DFT results

1. TlTi8Sn7F48 [P4/mmm]: DFT-r2SCAN energy of formation -3.14 eV/atom
2. lanthanum gold tantalum oxide La₁₂AuTa₃O₂₈ [P2/m, monoclinic]: r²SCANh energy of formation -3.40 eV/atom
3. intermetallic NaSc₅Ir₄Au₂ [P4/mmm, tetragonal]: DFT-PBEsol energy of formation -0.85 eV/atom
4. Ca₇Cd₄Sb₄Te₅ [P3̄m1, trigonal]: r²SCAN+rVV10 energy of formation -1.24 eV/atom
5. magnesium telluride (MgTe) [Pnma, orthorhombic]: rev-vdW-DF2 energy of formation -0.82 eV/atom; vs measured: MgTe (wurtzite, P63mc): formation enthalpy = -209.2 kJ/mol, or -1.084 eV/atom (298 K)
6. Cu₂CdSiTe₄ [I4̄, tetragonal]: DFT-HSE06 energy of formation -0.29 eV/atom
7. palladium indium telluride PdInTe₂ [P3̄m1, trigonal]: r²SCAN+rVV10 energy of formation -0.34 eV/atom
8. rock salt yttrium monoselenide [Fm3̄m, cubic]: DFT-r2SCAN energy of formation -2.00 eV/atom
9. intermetallic BaRhPd₇Bi₂₄ [R3, rhombohedral]: r²SCAN+rVV10 energy of formation -0.21 eV/atom
10. Li₂MgSiTe₃Se [Pc, monoclinic]: DFT-r2SCAN energy of formation -0.85 eV/atom
11. silver bismuth vanadium fluoride Ag₆BiV₅F₃₆ [C2/m, monoclinic], treated as non-magnetic: DFT-r2SCAN energy of formation -2.43 eV/atom
12. intermetallic RuCu [P4/nmm, tetragonal]: DFT-r2SCAN energy of formation 0.16 eV/atom
13. indium(I) fluoride (InF) [Fm3̄m, cubic]: DFT-r2SCAN energy of formation -1.61 eV/atom
14. calcite-type AlBO3 [R-3c]: r²SCAN+rVV10 energy of formation -3.01 eV/atom
15. intermetallic LaIrGa₂ [Cmcm, orthorhombic]: DFT-r2SCAN energy of formation -0.79 eV/atom
16. GaCl₂F [Ama2, orthorhombic]: r²SCAN+rVV10 energy of formation -1.79 eV/atom
17. PbGe2O6 [P-31m]: r²SCAN+rVV10 energy of formation -1.62 eV/atom
18. cesium platinum tin germanide Cs₃Pt₆Sn₂Ge₄ [Fmmm, orthorhombic]: DFT-r2SCAN energy of formation -0.53 eV/atom
19. Heusler Cu2TiIn [Fm-3m]: DFT-r2SCAN energy of formation -0.16 eV/atom
20. intermetallic RbY₁₈Au₃₈ [P4/mmm, tetragonal]: DFT-r2SCAN energy of formation -0.86 eV/atom
21. Cs2UO4 [Pnma]: r²SCAN+rVV10 energy of formation -2.71 eV/atom; vs measured: Cs2UO4 (I4/mmm): formation enthalpy = -461 kcal/mol (298 K)
22. palladium titanium vanadium oxide PdTi₁₆V₇O₄₀ [P1̄, triclinic]: r²SCAN+U energy of formation -2.98 eV/atom
23. Ag₈V₇PoF₄₈ [C2/m, monoclinic]: DFT-r2SCAN energy of formation -2.46 eV/atom
24. HfBi [P4/nmm]: DFT-r2SCAN energy of formation -0.15 eV/atom